Simulation summary

| compound | space group | system | expt. | functional | remark | result |
|---|---|---|---|---|---|---|
| GeSi4C5 | I-4 | - | - | PBE | doubtful | electron effective mass m* 0.30 m0 |
| Li2 Na1 S3 | Amm2, no. 38 | - | - | PBEsol | - | theoretical smallest direct gap 1.533 eV |
| B2 YMg | Pm-3m | - | - | PBEsol | without LO-TO splitting | highest Γ-point phonon frequency 229 1/cm |
| Ga4N3Sb | Amm2 | - | - | PBEsol | without LO-TO splitting | highest Γ-point phonon frequency 598 1/cm |
| ordered ZnS0.5Se0.5 | R3m, no. 160 | - | - | r²SCAN | - | relative total energy (P3m1 phase taken as zero) -0.72 meV/atom |
| LiOH | P4/nmm | -1.5% uniaxial strain along [100] | - | GW (G0W0 from PBE) | - | theoretical band gap 7.51 eV |
| ordered In0.6Al0.4As | R3m, no. 160 | (0001) in-plane biaxial strain of +1% | - | r²SCAN | - | E_strained − E_unstrained 2.144 meV/atom; mean in-plane normal stress in the tension-positive convention 1.309 GPa |
| Ag1 F1 Se1 Sr1 | P4/nmm, no. 129 | - | - | PBEsol+D3(BJ) | - | theoretical band gap 1.15 eV |
| Al2 O3 | R-3, no. 148 | - | Al2 O3 (α, R-3c): band gap = 8.7 eV (single crystal) | PBEsol | - | theoretical smallest direct gap 5.840 eV |
| ordered Si0.5Ge0.25Sn0.25 | P3m1, no. 156 | -1.5% strain applied along the [1-100] axis | - | PBEsol | - | cell volume per atom 23.7 Å^3/atom |
| Ge1 Ni3 Si2 | Pmm2, no. 25 | - | - | revTPSS | doubtful: it includes the strain energy of another functional's geometry | heat of formation -0.45 eV per atom |
| Mn2 O7 Ta2 | Fd-3m, no. 227 | ferromagnetic configuration | - | PBEsol | - | magnetic moment 0.91 μ_B/atom |
| Co2 Fe1 Pt1 | Cm, no. 8 | - | - | SevenNet-l3i5 (machine-learned potential) | - | incompressibility 194 GPa |
| Al1 Cu1 Pt1 | P3m1, no. 156 | - | - | PBEsol | without LO-TO splitting | highest Γ-point phonon frequency 350 1/cm |
| Au2 Cd3 Ni3 | Pmmm, no. 47 | - | - | PBE | - | cell volume per atom 16.0 Å^3/atom |
| Ge2 O7 Sr1 V1 | Cmcm, no. 63 | - | - | PBE+U | - | magnetic moment 0.09 μ_B/atom |
| Al4 Ba1 | I4/mmm, no. 139 | at p = 4 GPa | Al4 Ba1 (tetragonal, I4/mmm) at ambient pressure: a = 4.539, c = 11.17 Å; Al4 Ba1 (I4/mmm) at ambient pressure: density = 3.54 g/cm³ (X-ray density) | r²SCAN | - | cell length a 4.449 Å; unit-cell parameter c 11.15 Å; crystallographic density Dx 3.690 g/cm³; average nearest-neighbor distance 2.805 Å; shortest center-to-vertex distance in the Ba coordination polyhedron 3.412 Å; longest Ba bond length in the first coordination shell 3.566 Å |
| Ag1 Ge1 Zr1 | I4/mmm, no. 139 | - | - | PET-OMat-S (machine-learned potential) | - | VRH shear modulus G 55.33 GPa; Young's modulus (Voigt–Reuss–Hill average) 141.8 GPa; elastic constant C11 176.3 GPa; elastic constant C12 109.5 GPa; elastic constant C13 57.89 GPa; elastic constant C33 174.7 GPa |
| Cr1 In1 O3 | R3c, no. 161 | (11-20) in-plane biaxial strain of +1% | - | PBE | - | (11-20) out-of-plane strain -0.853 % |
| Hf3Nb3C5 | Cm | -3% biaxial strain in the (100) plane | - | PBE | - | theoretical band gap 0.00 eV |
| Cd2 Mg1 S1 Se2 | P-3m1, no. 164 | - | - | r²SCAN | without LO-TO splitting | highest Γ-point phonon frequency 290 1/cm |
| C1 N5 V5 Zr1 | P3m1, no. 156 | - | - | PET-MAD-S 1.6 (machine-learned potential) | without LO-TO splitting | highest Γ-point phonon frequency 759 1/cm |
| ordered InP0.25As0.5Sb0.25 | Pm, no. 6 | - | - | PET-MAD-S 1.6 (machine-learned potential) | without LO-TO splitting | highest Γ-point phonon frequency 293 1/cm |
| Hf3Zr3Ti2O16 | C2 | - | - | PBE | - | theoretical band gap 3.36 eV |
| anatase-type ZrO2 | I41/amd | - | ZrO2 (phase not stated): static permittivity = 25 (approximate value) | LDA | - | total (electronic + ionic) dielectric constant 14.8 |
| C1 Ge1 Pb1 Si1 | P3m1, no. 156 | (0001) in-plane biaxial strain of -1.2% | - | PBEsol | - | E_strained − E_unstrained 3.818 meV/atom; mean in-plane normal stress in the tension-positive convention -2.516 GPa |
| Al1 O4 Ta1 | P2/c, no. 13 | - | - | revTPSS | doubtful: it includes the strain energy of another functional's geometry | heat of formation -2.91 eV per atom |
| WRu2Al | P4/mmm | - | - | r²SCAN | - | electronic DOS in a window of about ±0.2 eV centered on the Fermi energy 0.541 states/eV per atom; avg. Fermi velocity vF 5.087 10⁵ m/s |
| Cl2 Cu1 Li1 | R-3m, no. 166 | at p = 12 GPa | - | PBE | - | cell volume per atom 14.2 Å^3/atom |
| Nb1 O4 W1 | P21/c, no. 14 | at p = 6 GPa | - | PBE | - | cell length a 4.985 Å; b lattice parameter 5.031 Å; unit-cell parameter c 5.023 Å; crystallographic density Dx 8.984 g/cm³; average nearest-neighbor distance 2.024 Å; shortest center-to-vertex distance in the Nb coordination polyhedron 2.055 Å |
| ordered In0.25Sc0.5Al0.25N | P-4m2, no. 115 | under biaxial strain of +1.5% in the (001) plane, other dimensions fixed | - | r²SCAN | - | theoretical smallest direct gap 2.094 eV |
| Cu1 O4 Rh2 | Fd-3m, no. 227 | (001) in-plane biaxial strain of +1% | - | revPBE | doubtful | electronic DOS in a window of about ±0.4 eV centered on the Fermi energy 0.665 states/eV per atom |